LDA on PBEsol geometries run on CoSi in #198, N atoms randomly occupying interstitial sites, 3.1 per 100 lattice sites finished: g(EF), electronic density of states per atom at the Fermi level = 0.23 states/(eV atom)
PBEsol on rescaled r²SCAN geometries run on NTi in #225, free-standing wire, 1.19 nm across and running along [100],, 50 atoms per repeat, as Ti25N25 finished: g(EF), electronic density of states per atom at the Fermi level = 0.482 states/(eV atom)
RPBE on rescaled r²SCAN geometries run on Ir in #225, free-standing wire, 0.92 nm across and running along [111],, 31 atoms per repeat (remark: a lower magnetic state may have been missed; functionals differ widely on its moments) finished: g(EF), electronic density of states per atom at the Fermi level = 1.58 states/(eV atom)
RPBE on rescaled r²SCAN geometries run on Ta in Im-3m, free-standing 1.09 nm diameter [110] nanowire, 24 atoms per repeat (remark: functionals differ widely on its moments) finished: g(EF), electronic density of states per atom at the Fermi level = 1.33 states/(eV atom)
r2SCAN run on Mo in #229, freestanding (110) thin film (t = 4.01 nm), 18 atomic layers finished: g(EF), electronic density of states per atom at the Fermi level = 0.602 states/(eV atom)
r2SCAN run on NiSi in #62, freestanding (010) thin film (t = 1.34 nm), 8 atomic layers finished: g(EF), electronic density of states per atom at the Fermi level = 0.317 states/(eV atom)
r2SCAN run on IrSi in #62, free-standing wire, 0.44 nm across and running along [100],, 6 atoms per repeat, as Ir3Si3 (remark: partly reconstructed from the ideal cut; magnetic here, unlike the bulk, perhaps spuriously) finished: N(EF) (with broadening, EF within the gap) = 0.0016 states/(eV atom)
PBEsol + non-self-consistent spin-orbit coupling on rescaled r²SCAN geometries run on Rh in #225, freestanding (100) thin film (t = 1.14 nm), 6 atomic layers finished: g(EF), electronic density of states per atom at the Fermi level = 1.28 states/(eV atom)